- Tl3NbS2Se2 (Fmm2), -1.2% biaxial strain in the (001) plane: PBEsol lattice parameter a 10.33 Å, b 11.11 Å, lattice parameter c 7.783 Å, ρ 6.904 g/cc, average nearest-neighbor distance ⟨dNN⟩ 2.591 Å, minimum first-shell distance around Tl 3.037 Å
- AgCr3V4O12 (P1): PBE+U lattice parameter a 6.115 Å, b 6.584 Å, lattice parameter c 6.585 Å